| compound | functional | remark | activation energy for adatom exchange with a surface atom [eV] |
|---|---|---|---|
| one W atom adsorbed on Cu(100) containing 25 at.% W in the topmost layer | PBEsol | not checked against measurements; a lower site may have been missed; the adatom is metastable, as it's lower once it enters or rearranges the surface; it may sink or react before it hops; the adatom is partly embedded, or the surface buckles under it; the added element's arrangement is assumed | 0.221 |